Calculated properties

formula & theory & work of separation [J/m²] & shortest distance across [Å] & interface dipole [eV] \\
\hline
NaCl (110)/SnO$_{2}$ (110) & r²SCAN+rVV10 & 0.737 & 2.39 & -1.25 \\
CaO$_{2}$ (001)/c-BN (100) & r²SCAN+rVV10 & 3.14 & 1.28 & 0.337 \\